First-principles data

| crystal | space group | system | functional | remark | result |
|---|---|---|---|---|---|
| CuH3NCl | I213 | S substituting for Cl, 1 in 8 | r2SCAN meta-GGA | - | total magnetization of the cell 1 μ_B; largest single-site spin moment (m_max) 0.204 μ_B |
| BeH2O2 | P212121 | As substituting for O (site 2 of 2), 1 in 16 | MS-B86bl | - | total magnetization of the cell 1 μ_B |
| Mn₂GeI₆ | - | v_Mn[0] defect in a sheet, 36-atom cell | r2SCAN+rVV10 | not the ground state | total magnetization of the cell 33 μ_B; largest single-site spin moment (m_max) 4.621 μ_B |
| CaGeO₃ wollastonite | - | Fe_Ge defect (site 3 of 3), 1 in 6 | AM05 | - | total magnetization of the cell 4 μ_B; largest single-site spin moment (m_max) 3.024 μ_B |
| delafossite ScCuO₂ | R3̄m | Rh_Cu defect, 1 in 13 | GGA-PBEsol | doubtful | total magnetization of the cell 1.978 μ_B; largest single-site spin moment (m_max) 0.860 μ_B |
| Sr₂SnI₆ | R3̄m | Snᵢ[0] defect, 36-atom cell | DFT-LDA | doubtful | total magnetization of the cell 0.145 μ_B; largest single-site spin moment (m_max) 0.075 μ_B |
| NaScAg₂Cl₆ | R3 | Hg_Ag defect (site 2 of 2), 1 in 8 | MS1 | - | total magnetization of the cell 0.995 μ_B; largest single-site spin moment (m_max) 0.416 μ_B |
| GaAl₂BN₄ | I4̄ | Zn_Ga defect, 1 in 5 | GGA-PBEsol | doubtful: the moment doesn't fit the electron count, so bands are partly filled on this k-mesh | total magnetization of the cell 0.852 μ_B; largest single-site spin moment (m_max) 0.088 μ_B |
| AgP₂BiS₆ | P1̄ | Ti_Bi defect, 1 in 4 | GGA-PBEsol | - | total magnetization of the cell 1 μ_B; largest single-site spin moment (m_max) 0.730 μ_B |
| cinnabar-type HgO | - | Ir_Hg defect, 8.33% Ir | r2SCAN meta-GGA | - | total magnetization of the cell 1.042 μ_B; largest single-site spin moment (m_max) 0.604 μ_B |
| CuZn3InS5 | P1 | Cl substituting for S (site 2 of 10), 10% Cl | SOGGA | doubtful: the moment doesn't fit the electron count, so bands are partly filled on this k-mesh | total magnetization of the cell 0.775 μ_B; largest single-site spin moment (m_max) 0.208 μ_B |
| Al₂BiSbO₈ | Cmmm | v_Al[0] defect, 24-atom cell | GGA-PBEsol | - | total magnetization of the cell 2.949 μ_B; largest single-site spin moment (m_max) 0.423 μ_B |
| MgLa₂TiO₆ | P2₁/c | Pb_La defect, 1 in 8 | DFT-LDA | - | total magnetization of the cell 0.973 μ_B; largest single-site spin moment (m_max) 0.175 μ_B |
| Cu3Au-type Pd₃Sn | - | Mo_Pd defect, 1 in 24 | r2SCAN meta-GGA | doubtful: the moment doesn't fit the electron count, so bands are partly filled on this k-mesh | total magnetization of the cell 3.038 μ_B; largest single-site spin moment (m_max) 1.988 μ_B |
| Sc₅Al₃N₈ | P4mm | v_Sc[0] defect (site 1 of 4), 32-atom cell | rSCAN | doubtful: the moment doesn't fit the electron count, so bands are partly filled on this k-mesh | total magnetization of the cell 1.188 μ_B; largest single-site spin moment (m_max) 0.139 μ_B |
| MgIn₂Se₄ | I4̄ | Hg_In defect (site 1 of 2), 1 in 10 | rVV10 | doubtful: the moment doesn't fit the electron count, so bands are partly filled on this k-mesh | total magnetization of the cell 0.746 μ_B; largest single-site spin moment (m_max) 0.062 μ_B |
| InGaZnO₄ | R3m | Au_In defect, 1 in 4 | r2SCAN meta-GGA | - | total magnetization of the cell 2 μ_B; largest single-site spin moment (m_max) 0.903 μ_B |
| Mg₂Zn₅S₆Se | R3m | Cu_Zn defect (site 5 of 5), 1 in 15 | GGA-PBEsol | doubtful | total magnetization of the cell 0.164 μ_B; largest single-site spin moment (m_max) 0.056 μ_B |
| BaAl₂O₄ | P6₃22 | Cd_Al defect, 1 in 12 | r2SCAN+rVV10 | - | total magnetization of the cell 1 μ_B; largest single-site spin moment (m_max) 0.175 μ_B |
| CdZn₄O₅ | I4̄ | P_O defect (next to 1 Cd and 3 Zn), 1 in 15 | optPBE-vdW | - | total magnetization of the cell 1 μ_B; largest single-site spin moment (m_max) 0.252 μ_B |
| Pd₃NiS₄ | P4₂/m | v_Ni[0] defect, 32-atom cell | r2SCAN meta-GGA | doubtful | total magnetization of the cell 0.370 μ_B; largest single-site spin moment (m_max) 0.043 μ_B |
| LiLa2ReO6 | P21/c | neutral O vacancy (site 2 of 3), 40-atom cell | MS0 | - | total magnetization of the cell 8 μ_B; largest single-site spin moment (m_max) 2.083 μ_B |
| LaMnF₅ | C2/c | v_F[0] defect (next to 1 La and 1 Mn), 28-atom cell | GGA-PBEsol | not the ground state; doubtful: the run may have ended in a false, metastable or unconverged electronic or spin state | total magnetization of the cell 19 μ_B |
| scheelite ScVO₄ | - | Ni_Sc defect, 1 in 10 | r2SCAN+rVV10 | - | total magnetization of the cell 3 μ_B; largest single-site spin moment (m_max) 1.998 μ_B |
| HP3-SiS₂ | - | Cu_Si defect, 1 in 8 | TASK | - | total magnetization of the cell 1 μ_B; largest single-site spin moment (m_max) 0.183 μ_B |
| Ga₇AlP₈ | Pm | Hᵢ[0] defect, 32-atom cell | r2SCAN+D3(BJ) | - | total magnetization of the cell 1 μ_B; largest single-site spin moment (m_max) 0.077 μ_B |
| Cs₄KCuO₂Se | P4/mmm | Cu_Se[0] defect, 36-atom cell | DD-r2SCANH | doubtful | total magnetization of the cell 1 μ_B |
| alpha-Ga₂O₃ | - | Au_Ga defect, 25% Au | GGA-PBEsol | - | total magnetization of the cell 2 μ_B; largest single-site spin moment (m_max) 0.840 μ_B |
| CuBSSe | I2₁2₁2₁ | As_S defect, 1 in 8 | DFT-LDA | doubtful: the moment doesn't fit the electron count, so bands are partly filled on this k-mesh | total magnetization of the cell 0.882 μ_B; largest single-site spin moment (m_max) 0.250 μ_B |
| roquesite (CuInS₂) | - | Zr_In defect, 1 in 8 | DFT-LDA | doubtful | total magnetization of the cell 0.000 μ_B; largest single-site spin moment (m_max) 0.000 μ_B |
| Cs₃RhF₆ | R3̄ | Rhᵢ[0] defect, 30-atom cell | PBEsol+SOC | - | total magnetization of the cell 0.993 μ_B; largest single-site spin moment (m_max) 0.883 μ_B; maximum magnitude of the site-projected orbital moment 0.140 μ_B |
| Ac₂CoSnO₆ | C2/m | Al_Co defect, 1 in 4 | PBEsol+SOC | not the ground state | total magnetization of the cell 7.99 μ_B; largest single-site spin moment (m_max) 2.347 μ_B; maximum magnitude of the site-projected orbital moment 0.311 μ_B |